LDA run on AsBa4Se2 (Cmcm, orthorhombic), (110) surface, 8.7 Å film finished: ionization potential (IP) = 0.9 eV
r2SCAN run on Li2BaGeO4 (I-42m), (100) surface, 10.8 Å film finished: ionization potential (IP) = 6.0 eV
PBEsol run on AsRuSb (P2_1/c, monoclinic), (010) surface, 6.4 Å film finished: ionization potential (IP) = 4.8 eV
r2SCAN run on silver gallium telluride (R3m, rhombohedral), (11-20) surface, 6.7 Å film finished: ionization potential (IP) = 5.2 eV
r2SCAN+D3(BJ) run on ordered W0.5Mo0.5S2 (Pc, monoclinic), 2D form, 2 layers (remark: doubtful) finished: ionization potential (IP) = 5.5 eV
r2SCAN run on Al2FeLiO6 (C2/m, monoclinic), (010) surface, 16.8 Å film (remark: not the ground state) finished: ionization potential (IP) = 6.6 eV
r2SCAN run on CaO4Y (Cm, monoclinic), (010) surface, 7.5 Å film finished: ionization potential (IP) = 5.3 eV
HSE06 run on CdGeNa2O4 (I-4, tetragonal), (100) surface, 7.7 Å film finished: ionization potential (IP) = 7.2 eV
HSE12 run on AlAs2In2Sb (Cm, monoclinic), (010) surface, 10.8 Å film finished: ionization potential (IP) = 5.4 eV
PBEsol run on CdS2SeZn2 (P6_3mc, hexagonal), (10-10) surface, 3.4 Å film finished: ionization potential (IP) = 5.7 eV
HSE06 run on Cd3Zn2S2Te3 (Imm2), (100) surface, 4.3 Å film finished: ionization potential (IP) = 5.6 eV
HSE06 run on CsGaHg2Se4, (001)-cut slab, about 9 Å thick (on the ordered crystal's own axes), with Zn for the outermost Hg finished: ionization potential (IP) = 6.3 eV
TASK run on Mg2N2Zn (I4/mmm, tetragonal), (110) surface, 13.3 Å film finished: ionization potential (IP) = 4.1 eV
BEEF-vdW run on Ba2HfSe4 (I4/mmm), (100) surface, 12.8 Å film finished: ionization potential (IP) = 4.7 eV
r2SCAN+D3(BJ) run on aluminium oxychloride (Pca2_1, orthorhombic), 2D form, 1 layer finished: ionization potential (IP) = 8.5 eV
PBEsol run on BeCs4P2 (R-3m, rhombohedral), (11-20) surface, 14.9 Å film finished: ionization potential (IP) = 2.3 eV
HSE06 run on VSnO4 (I41md), (110) surface, 9.2 Å film finished: ionization potential (IP) = 6.6 eV
r2SCAN run on Cd2HgO3 (R-3m, rhombohedral), (10-10) surface, 5.9 Å film finished: ionization potential (IP) = 5.2 eV
optB88-vdW run on Bi2O6Sr (P-31m, trigonal), (11-20) surface, 5.6 Å film finished: ionization potential (IP) = 7.4 eV
HSE06 run on AlIn2PSb2 (I-4m2, tetragonal), (100) surface, 6.6 Å film finished: ionization potential (IP) = 5.1 eV
r2SCAN run on CoSeS (P213), (001) surface, 5.6 Å film finished: ionization potential (IP) = 5.1 eV
vdW-DF3-opt2 run on Br5Cs2ITi (I4mm, tetragonal), (100) surface, 15.3 Å film finished: ionization potential (IP) = 6.2 eV
PBEsol run on ClNaO2 (C2/c, monoclinic), (010) surface, 12.9 Å film finished: ionization potential (IP) = 4.3 eV
LDA run on Ba2MgB2S6 (C2/m), (100) surface, 5.0 Å film finished: ionization potential (IP) = 4.4 eV
PBEsol run on AgBr4H2Rb (I222, orthorhombic), (010) surface, 12.1 Å film finished: ionization potential (IP) = 5.9 eV
HSE06 run on SrMn2F6 (P-31m), (10-11) surface, 3.5 Å film finished: ionization potential (IP) = 6.5 eV
r2SCAN+D4 run on ordered Cd0.5Zn0.5S0.5Se0.5 (Pmn2_1, orthorhombic), (100) surface, 8.1 Å film finished: ionization potential (IP) = 6.2 eV
r2SCAN run on ordered Hg0.5Zn0.5Te (Pna2_1, orthorhombic), (100) surface, 3.8 Å film finished: ionization potential (IP) = 5.4 eV
r2SCAN+D3(BJ) run on HfPt3S8 (C2/m, monoclinic), 2D form, 2 layers finished: ionization potential (IP) = 6.3 eV
r2SCAN run on Cd4HgS4Te (Imm2), (100) surface, 6.4 Å film finished: ionization potential (IP) = 5.4 eV
HSE06 run on ordered PbS0.5Te0.5 (R3m, rhombohedral), (11-20) surface, 10.6 Å film finished: ionization potential (IP) = 4.9 eV
r2SCAN run on thorium nitride chloride (P4/nmm, tetragonal), (101) surface, 10.5 Å film finished: ionization potential (IP) = 4.9 eV